Simulation summary

We ran GGA-PBEsol on GaAlS₂Se (Cm, No. 8) (+1% biaxial strain parallel to (100)) and found that its energy relative to the unstrained structure is 1.047 meV atom⁻¹ and its direction-averaged in-plane stress σ_ip (positive for tension) is 0.840 GPa. We ran r²SCAN on Hg₂MnZnS₂Se₂ (P1, No. 1) and found that its average volume per atom is 24.7 Å³/atom. We ran PET-OMAD-S (machine-learned potential) on Be₄SiGe (R-3m, No. 166) and found that its lowest Γ-point phonon frequency excluding acoustic modes (imaginary reported as negative) is -105.4 cm⁻¹. When Ag₃In₃Te₅Se (Cm, No. 8) is calculated with DFT-LDA, the ΔH_f is -0.20 eV/atom. When PbZn4Se2Te3 (R3m) is calculated with GGA-PBEsol (remark: without LO-TO splitting), the top zone-centre optical mode is 217 cm⁻¹. We ran vdW-DF-cx on SrZnO₂ (strontium zinc oxide) (P3₁21, No. 152) (remark: without LO-TO splitting) and found that its top zone-centre optical mode is 635 cm⁻¹. We ran HSE on IrPd₂NiGe₂ (P-4m2, No. 115) and found that its density of states within about 0.2 eV of the Fermi energy is 0.260 states/eV per atom. When AuLiCuPSe4 (I-4) (+1% uniaxial strain along [001]) is calculated with GGA-PBEsol, the average volume per atom is 21.8 Å³/atom.